r2SCAN+rVV10 predicts that La3BiN in P6_3/mmc, no. 194 has an interband ε2 at 3 eV of 9.6 and an interband ε2 at 5 eV of 9.7. HSE gives LiInNpBr6 in P-31c, no. 163 a calculated band-gap energy of 1.45 eV.